DFT results

- D022 VAl₃, Ca_V, 1 in 9: HSE density of states within about 0.4 eV of the Fermi energy 0.180 states/eV per atom
- CdCl2-type CoCl2 (space group R-3m), sheet, 1 layer: mTASK net spin moment 1.0 μB per atom